{"compound": "cubic molybdenum", "space_group": "Im-3m, #229", "system": "free-standing 0.6 nm diameter [110] nanowire, 8 atoms per period", "method": "r2SCAN meta-GGA", "remark": "this method missed its lab check on elements' work functions; magnetic here, unlike the bulk, perhaps spuriously; counted from a Fermi level inside its gap", "workfunction ϕ [eV]": 3.96}
{"compound": "CH3 adsorbed on Ru(10-15)", "system": "1.35 nm² surface supercell", "method": "rev-vdW-DF2", "WF at 10.3 per nm² [eV]": 4.19, "mean Bader charge per adsorbate at 10.3 per nm² [e]": -0.28, "WF at 11.1 per nm² [eV]": 4.50, "mean Bader charge per adsorbate at 11.1 per nm² [e]": -0.26}